Calculated properties

* zinc-blende GaAs in F-43m, Be on Ga's site next to interstitial H, charge 0, C3v symmetry: RPBE at r2SCAN's lattice bond length H-As (at the defect, 64-site cell, one k-point) 1.560 Å, bond length Be-H (at the defect, 64-site cell, one k-point) 1.652 Å